Within optB88-vdW//rev-vdW-DF2, the H-transfer step from adsorbed CHC to the Ru(0001) surface, CHC* → C2* + H* (remark: not checked against measurements) is found to have a reaction energy (each species adsorbed separately) of 0.52 eV.
Within RPBE//rev-vdW-DF2, scission of surface-bound C2H5 into surface-bound CH3 and CH2 on Mo(321) (remark: not checked against measurements) is found to have a reaction energy (each species adsorbed separately) of -0.14 eV.